Cu3Ni2Y3 [P-62m]; MACE-MPA-0 (machine-learned potential); lowest optical-branch frequency at the BZ center (negative for an imaginary mode) 73.53 cm^-1
CoO6Sr2V [Fm-3m]; LDA; lowest optical-branch frequency at the BZ center (negative for an imaginary mode) 98.27 cm^-1
Cs4RbKP2 [P-6m2]; PET-MAD-S 1.6 (machine-learned potential); lowest optical-branch frequency at the BZ center (negative for an imaginary mode) 34.67 cm^-1
AgCoSn2 [P-3m1]; vdW-DF; lowest optical-branch frequency at the BZ center (negative for an imaginary mode) 87.61 cm^-1
Fe2O9Sr3Zr [P4/mmm]; SevenNet-l3i5 (machine-learned potential); lowest optical-branch frequency at the BZ center (negative for an imaginary mode) -119.5 cm^-1
Cd2Pb [Fm-3m], lattice parameters set to Mg2Pb values; PET-OMat-S (machine-learned potential); lowest optical-branch frequency at the BZ center (negative for an imaginary mode) 80.63 cm^-1
BaCd2 [P6/mmm]; PET-OMAD-S (machine-learned potential); lowest optical-branch frequency at the BZ center (negative for an imaginary mode) 76.66 cm^-1
LuAg5 [C2/m]; GGA-PBEsol; lowest optical-branch frequency at the BZ center (negative for an imaginary mode) 72.54 cm^-1
N2ZnZr3 [P63/mmc]; PET-MAD-S 1.6 (machine-learned potential); lowest optical-branch frequency at the BZ center (negative for an imaginary mode) 46.95 cm^-1
C6H8N2 [P21/c], under 3 GPa pressure; rVV10; lowest optical-branch frequency at the BZ center (negative for an imaginary mode) 89.20 cm^-1
Ni3O4Sr [Pm-3n]; CHGNet 0.3.0 (machine-learned potential); lowest optical-branch frequency at the BZ center (negative for an imaginary mode) 121.9 cm^-1
Gd3O [P6322]; r²SCAN; lowest optical-branch frequency at the BZ center (negative for an imaginary mode) 71.15 cm^-1
MoOs3 [Pmmn]; MACE-MPA-0 (machine-learned potential); lowest optical-branch frequency at the BZ center (negative for an imaginary mode) 105.5 cm^-1
Al8Cu3NiRu4 [Amm2]; PET-OMat-S (machine-learned potential); lowest optical-branch frequency at the BZ center (negative for an imaginary mode) 92.99 cm^-1
SrPtAl [P213]; PET-OMat-S (machine-learned potential); lowest optical-branch frequency at the BZ center (negative for an imaginary mode) 43.49 cm^-1
La2Hf2O7 [P21], on the lattice of La2Ti2O7; r²SCAN; lowest optical-branch frequency at the BZ center (negative for an imaginary mode) 37.18 cm^-1; average high-frequency dielectric constant 4.471; isotropically averaged refractive index n(λ → ∞) 2.115